First-principles data

[r2SCAN] germanium in Fd-3m, No. 227, ordered alloy with B substituting for 1 of 16 Ge atoms, neutral Ge15B cell of symmetry F-43m, in shear on (111) along [11-2], other stresses relaxed: true shear stress at a shear strain of 21% = 6.60 GPa, true shear stress at a shear strain of 24.5% = 6.86 GPa, true shear stress at a shear strain of 26% = 6.88 GPa, true shear stress at a shear strain of 28% = 6.85 GPa, true shear stress at a shear strain of 31.5% = 6.79 GPa, true shear stress at a shear strain of 35% = 6.61 GPa
[RPBE] gallium arsenide in F-43m, No. 216, ordered alloy with Si substituting for 1 of 8 As atoms, neutral Ga8As7Si cell of symmetry F-43m, in shear on (111) along [11-2], other stresses relaxed: true shear stress at a shear strain of 21% = 4.27 GPa, true shear stress at a shear strain of 24.5% = 4.65 GPa, true shear stress at a shear strain of 28% = 4.95 GPa, true shear stress at a shear strain of 31.5% = 5.13 GPa, true shear stress at a shear strain of 35% = 5.14 GPa, true shear stress at a shear strain of 38.5% = 4.99 GPa
[RPBE] titanium disilicide in P6222, No. 180, C40 structure, in shear on (0001) along [-12-10], other stresses relaxed: true shear stress at a shear strain of 1.4% = 1.25 GPa, true shear stress at a shear strain of 3.5% = 3.10 GPa, true shear stress at a shear strain of 7% = 6.04 GPa, true shear stress at a shear strain of 10.5% = 8.53 GPa, true shear stress at a shear strain of 14% = 10.4 GPa, true shear stress at a shear strain of 17.5% = 11.8 GPa
[RPBE] tantalum carbide in Fm-3m, No. 225, in shear on (110) along [1-10], other stresses relaxed (remark: past the first instability in r2SCAN): true shear stress at a shear strain of 24.5% = 32.9 GPa